{"formula": "second intermediate in the aqueous cleavage of the Ge-Ge bond of GeH2(OH)-GeH3 (a cluster model of germanium) by F⁻ with NH4⁺", "case": "3 further explicit waters, etchant at 1 mol/L, its parts already together, associative path; at this point: with the bond broken and a new group on the center", "xc": "B3LYP-D4/C-PCM", "Ge-Ge bond distance (bond to the leaving group) [Å]": 4.326, "d(Ge–F) of the new bond [Å]": 1.811, "bond angle between the newly attached and departing groups [°]": 84}
{"formula": "the first intermediate in the aqueous cleavage of the Ge-Ge bond of Ge(OH)3-GeH3 (a cluster model of germanium) by water (helped by NH3)", "case": "3 further explicit waters, etchant at 1 mol/L, associative path; at this point: adduct", "xc": "B3LYP-D4/C-PCM", "Ge-Ge bond distance (bond to the leaving group) [Å]": 2.446}
{"formula": "first transition state in the aqueous oxidation of the Ge-Ge bond of GeH(OH)2-GeH3 (a cluster model of germanium) by H2O2 with F⁻", "case": "3 further explicit waters, etchant at 1 mol/L, its parts already together, multistep oxidation; at this point: Ge-O forms and 2 H transfers", "xc": "B3LYP-D4/C-PCM", "Ge-Ge bond distance (bond to the leaving group) [Å]": 2.441, "imaginary frequency magnitude [cm-1]": 285, "length of the partially formed Ge-O bond [Å]": 2.172, "angle between the incoming and leaving groups at the reaction center [°]": 89}
{"formula": "transition state in the aqueous oxidation of the Ge-Ge bond of GeH(GeH3)2-GeH3 (a cluster model of germanium) by ClO⁻", "case": "3 further explicit waters, etchant at 1 mol/L, one-step oxidation; at this point: 2 Ge-O bonds form, Ge-Ge breaks and O-Cl breaks", "xc": "B3LYP-D4/C-PCM", "Ge-Ge bond distance (bond to the leaving group) [Å]": 2.577, "imaginary frequency magnitude [cm-1]": 410, "length of the partially formed Ge-O bond [Å]": 2.467, "angle between the incoming and leaving groups at the reaction center [°]": 49}
{"formula": "second transition state in the aqueous cleavage of the Ge-Ge bond of GeH3-GeH3 (a cluster model of germanium) by OH⁻ with N(CH3)4⁺", "case": "3 further explicit waters, etchant at 1 mol/L, its parts already together, direct path with no adduct; at this point: H transfer", "xc": "B3LYP-D4/C-PCM", "remark": "a structure keeps a stray imaginary mode", "Ge-Ge bond distance (bond to the leaving group) [Å]": 4.177, "imaginary frequency magnitude [cm-1]": 1343}
{"formula": "third transition state in the aqueous cleavage of the Ge-Ge bond of GeH2-Ge on an edge of a ten-atom cage cut from germanium and capped with H, as on a (100) face (a cluster model of germanium) by water", "case": "3 further explicit waters, in pure water, direct path with no adduct; at this point: H transfer", "xc": "B3LYP-D4/C-PCM", "Ge-Ge bond distance (bond to the leaving group) [Å]": 4.161, "imaginary frequency magnitude [cm-1]": 1417}
{"formula": "second intermediate in the aqueous cleavage of the Ge-Ge bond of Ge(GeH3)(OH)2-GeH3 (a cluster model of germanium) by OH⁻", "case": "6 further explicit waters, etchant at 1 mol/L, associative path; at this point: with the bond broken and a new group on the center", "xc": "B3LYP-D4/C-PCM", "Ge-Ge bond distance (bond to the leaving group) [Å]": 4.201}
{"formula": "intermediate in the aqueous cleavage of the Ge-Ge bond of Ge(GeH3)3-GeH3 (a cluster model of germanium) by NH2O⁻", "case": "3 further explicit waters, etchant at 1 mol/L, direct path with no adduct; at this point: with the bond broken and a new group on the center", "xc": "B3LYP-D4/C-PCM", "Ge-Ge bond distance (bond to the leaving group) [Å]": 4.681, "d(Ge–O) of the new bond [Å]": 1.877, "bond angle between the newly attached and departing groups [°]": 84}
{"formula": "the first intermediate in the aqueous cleavage of the Ge-Ge bond of Ge(OGeH3)2(GeH3)-GeH3 (a cluster model of germanium under its native oxide) by HF2⁻", "case": "3 further explicit waters, etchant at 1 mol/L, direct path with no adduct; at this point: with the bond broken and a new group on the center", "xc": "B3LYP-D4/C-PCM", "Ge-Ge bond distance (bond to the leaving group) [Å]": 4.205, "d(Ge–F) of the new bond [Å]": 1.801, "bond angle between the newly attached and departing groups [°]": 170}